Compound; Symmetry; System; Theory; Remark; Result
MnFePtCo; P4mm; +2.4% biaxial strain in the (100) plane, other dimensions held; PBEsol; doubtful; "DOS near E_F (about ±0.4 eV) 0.923 states/eV per atom; maximum site-projected spin moment 3.314 μB; energy relative to the unstrained structure 18.72 meV atom⁻¹; half-trace of the in-plane stress tensor (compression negative) 9.688 GPa"
RuCo2NiSi8; Cm; [010]–[001] shear strain: +0.75%; r²SCAN+rVV10; -; DOS near E_F (about ±0.4 eV) 0.329 states/eV per atom
Ru3MnO8; C2/m; -; PBEsol; -; "DOS near E_F (about ±0.4 eV) 0.615 states/eV per atom; spin polarization near E_F 4.98 %; maximum site-projected spin moment 2.475 μB"
Zr4GeP7; Pm; -; LDA; -; DOS near E_F (about ±0.4 eV) 0.201 states/eV per atom
MnFe2CoNi12; R-3m; -; PBEsol; -; "DOS near E_F (about ±0.4 eV) 1.022 states/eV per atom; spin polarization near E_F -50.27 %; maximum site-projected spin moment 3.051 μB"
TiNb5N6; Cmmm; -; BLYP; -; DOS near E_F (about ±0.4 eV) 0.498 states/eV per atom
Na2PO8F; P3; -; WC; doubtful; DOS near E_F (about ±0.4 eV) 0.830 states/eV per atom
PdPt5Al6; C2/m; -; PBEsol; -; DOS near E_F (about ±0.4 eV) 0.332 states/eV per atom
W3ZrS4Se4; P-6m2; under biaxial strain of +2.4% in the (0001) plane, other dimensions fixed; PBEsol; -; DOS near E_F (about ±0.4 eV) 0.190 states/eV per atom
Cd2SnGeAs4; P1; -; r2SCAN; -; "DOS near E_F (about ±0.4 eV) 0.143 states/eV per atom; ΔE relative to the I-4 configuration 60.01 meV atom⁻¹"
Hf5NbC6; C2/m; under biaxial strain of +2% in the (001) plane, other dimensions fixed; PBE; -; "DOS near E_F (about ±0.4 eV) 0.190 states/eV per atom; energy relative to the unstrained structure 18.15 meV atom⁻¹; half-trace of the in-plane stress tensor (compression negative) 11.42 GPa"
NbW3S7Se; Pm; -2% uniaxial strain along [100]; PBEsol; -; DOS near E_F (about ±0.4 eV) 0.235 states/eV per atom
TiTaAl2; C2/m; -1.5% uniaxial strain along [010]; PBEsol; -; DOS near E_F (about ±0.4 eV) 0.635 states/eV per atom
Ga3AlN3P; P3m1; [11-20]–[1-100] shear strain: +4.5%; PBE+D3; -; DOS near E_F (about ±0.4 eV) 0.059 states/eV per atom
Hf3ZrMo8; R3m; -; PBEsol; -; DOS near E_F (about ±0.4 eV) 0.593 states/eV per atom
VSe2; P-3m1; -; LDA; -; "DOS near E_F (about ±0.4 eV) 0.668 states/eV per atom; maximum site-projected spin moment 0.000 μB"